sapphire (Al2O3), Zn–C defect pair (Zn_{Al}–C_{Al}), charge -1, spin 1/2, about C1 symmetry, nucleus: Al with 6 O at 1.75 to 2.06 Å, 3.1 Å from the atom with the most spin by r2SCAN on HSE06 geometries (remark: the isotropic part lacks core polarization) -> ²⁷Al Fermi contact coupling A_iso 24.2 MHz, ²⁷Al anisotropic hyperfine constant b (A∥ = a + 2b) 1.95 MHz
p(2×2)-O on Ir(111) at a quarter monolayer in fcc hollows, band of the Pt-C stretch of CH3 bonded to Pt (2 modes per cell) at the reacting site after the step Pt(MeCp)Me3 → C9H15Pt* + H* (Pt(MeCp)Me3 dissociates at a C-H bond of the ring's methyl), supercell cross-section 1.0 nm² by GGA-PBEsol (remark: the product may have lower forms) -> mean internuclear distance r of the bonds taking part in the stretch 2.046 Å